compound; symmetry; case; method; remark; result
C; Fd3̄m; (N(C) + V(C)) complex, charge -2, nearly C3v symmetry, atom: the defect's N, with 3 C as neighbours; DFT-r2SCAN; -; "highest single-atom vibrational wavenumber with all other atoms frozen 945 cm^-1; Einstein-oscillator wavenumber ν̃_E for one atom vibrating along its second-stiffest axis in an otherwise rigid lattice 941 cm^-1; Einstein wavenumber along the softest principal axis (all other atoms fixed) 658 cm^-1"
amorphous SiO2 with 4.1 OH per nm²; -; "C atom (in C6H18N3Ta; bonded to 3 H and N; one of 6 alike) of the adsorbed product of the step O-H* + O-Ta(NMe2)4* → (O)2Ta(NMe2)3* + HNMe2 (earlier: Ta(NMe2)5 binds at O-H and loses NMe2 as HNMe2), coverage 0.69 per nm²"; HSE06 ΔSCF on r2SCAN+rVV10 geometries; "not checked against measurements; one small patch, and a learned potential made the glass; the surface is metastable, as it has a lower form; the product may have lower forms"; C 1s core-level shift referenced to C with 3 H neighbours and one N neighbour in Ta(NMe2)5 vapour 0.26 eV
MgO; Fm-3m; Hg on Mg's site, net spin 0 μB at charge 0 and 1 μB at charge -1; DD-r2SCAN; such values missed their lab check; "energy released on relaxing charge state 0 from the equilibrium geometry of charge state -1 to its own 1.38 eV; Huang–Rhys factor in charge state 0, starting from the geometry of charge state -1 18; effective vibrational energy ħΩ of the charge 0 state along the 0/-1 configuration coordinate 72 meV; energy released on relaxing charge state -1 from the equilibrium geometry of charge state 0 to its own 1.31 eV; Huang–Rhys factor in charge state -1, starting from the geometry of charge state 0 17; effective vibrational energy ħΩ of the charge -1 state along the 0/-1 configuration coordinate 70 meV"
NH₂/NH-terminated β-Si₃N₄(0001) (6.0 NH₂ nm⁻², 6.0 NH nm⁻²); -; "band of the N-H stretch of weakly hydrogen-bonded NH2 bonded to Hf and Si (the lower in wavenumber of 2 such; one mode per cell) at the reacting site after the step N-H* + HfBr4 → N-HfBr3* + HBr, 1.5 nm² cell"; DFT-PBEsol; "not checked against measurements; the product may have lower forms"; IR intensity per cell with the field normal to the surface 44 km/mol